crystal  symmetry  case  method  remark  result
missing O atom near the interface of amorphous Al<sub>2</sub>O<sub>3</sub> with amorphous InGaZn<sub>4</sub>O<sub>7</sub>  -  4.1 Å from interface 1 in a-Al<sub>2</sub>O<sub>3</sub>, coordinated by 3 Al, E<sub>F</sub> at the a-InGaZn<sub>4</sub>O<sub>7</sub> VBM, chemical potential referenced to O<sub>2</sub> molecules  HISS  one site in one model; the defect moves or rebonds away from this site; not converged with the cell's size; a lower structure may be missing; not checked against measurements  formation energy for a defect charge of +2 -2.59 eV
GaN  -  H–Si defect pair (H<sub>i</sub>–Si<sub>Ga</sub>), energetically preferred configuration in each charge state  DFT (r2SCAN)  not checked against measurements  relaxation volume of the defect with charge 0 -2.5 Å³; strain derivative of the formation energy in charge state 0 under tensile biaxial strain in the (001) plane 79 meV/%; strain derivative of the defect formation energy for uniaxial stress along [100] (tensile strain positive), charge state 0, minimum over defect orientations 9 meV/%; rate of change of the formation energy with uniaxial-stress tensile strain along [100], q = 0, highest value over orientations 35 meV/%
amorphous In-Ga-Zn oxide (In:Ga:Zn = 4:2:3)  -  O atom (bonded to 3 In and 1 Zn at 2.09 to 2.35 Å), defect-free, quenched sample 6  DFT (r2SCAN)  such values missed their lab check; a learned potential made the glass  nuclear quadrupole coupling constant C_Q of ¹⁷O -2.23 MHz; EFG tensor asymmetry 0.84
Nb(110) with 3.3 Cl per nm² on its terrace  -  etch step *NbCl + *Cl → NbCl2(g) (the Nb is an adatom, and takes Cl from the terrace), 1.23 nm² cell  transition-state theory on RPBE//r²SCAN+rVV10  not checked against measurements; its electronic state is in doubt; the products lie above the transition state; the saddle may be that of another motion  log10(k/s⁻¹) for barrier crossing at 25 °C 6.5; log10(k/s⁻¹) for barrier crossing at 250 °C 9.3; log10(k/s⁻¹) for barrier crossing at 600 °C 10.7
overall reaction MoCl<sub>4</sub>(g) + 2 CH<sub>3</sub>CH<sub>2</sub>OH(g) → Mo(s) + 2 CH<sub>3</sub>CHO(g) + 4 HCl(g)  -  -  ωB97M-V with measured sublimation enthalpies  this method missed its lab check  Δ<sub>r</sub>H(298 K) 0.92 eV
ZnInGaO<sub>4</sub>  No. 160  P interstitial  DFT (r2SCAN)  a lower state may be missing  number of unpaired electrons in the +5 charge state 0.0; number of unpaired electrons in the +4 charge state 1; number of unpaired electrons in the +3 charge state 0.0
MgO  No. 225  cleavage along the (110) plane, stepped cut, 4.20 × 5.93 Å cell  DFT (r2SCAN)  not checked against measurements  relaxed work of separation W<sub>sep</sub> for the lowest-energy structure found with r2SCAN (both surfaces combined) 3.72 J m⁻²
polar orthorhombic ZrO<sub>2</sub> (space group 29) with a cation-site Ce fraction of 6.25%  -  Zr<sub>30</sub>Ce<sub>2</sub>O<sub>64</sub> SQS (one configuration), (001) film strained biaxially by +1%, collective polarization reversal with role reversal of polar and spacer layers  HSE06 on r²SCAN+rVV10 geometries  -  calculated band gap (at the transition state) 4.12 eV
otherwise H-covered 4H-SiC(11-20)  -  cell's unreacted Si-H bonds (4, held in place) around the step SiH4(g) → SiH3* + H* (at two bonded surface atoms (bare Si and bare C)), 1.1 nm² cell  PBEsol Born charges  not checked against measurements; rough, from few k-points  total IR intensity of their stretching modes before the reaction step (electric field normal to the surface) 90 km/mol
CH<sub>2</sub>CH<sub>2</sub>I(ads) → CH<sub>2</sub>ICH(ads) + H(ads) on the Ru(0001) surface  -  -  harmonic transition-state theory on rev-vdW-DF2  this method missed its lab check on barriers; only an estimate, as no saddle converged; a reactant or product has no intact minimum  300 °C reverse rate constant per site at unit coverages, log10(k/s⁻¹) 9.5
WSi<sub>2</sub>  No. 139  Ru interstitial migration  PBEsol on r²SCAN geometries  not checked against measurements; may not be converged with the cell's size  highest saddle-point energy along the Ru diffusion path relative to bulk Ru 8.17 eV
CH<sub>3</sub>I adsorbed on Ni-terminated δ-Ni<sub>2</sub>Si(100) (axes b < a < c)  -  -  RPBE//rev-vdW-DF2  the same calculation in rev-vdW-DF2 missed its lab check  surface binding energy of the adsorbate, E<sub>b</sub> (negative if bound) -0.43 eV; E<sub>form</sub> (ref. CH<sub>4</sub>(g), HI(g), H<sub>2</sub>(g)) 0.31 eV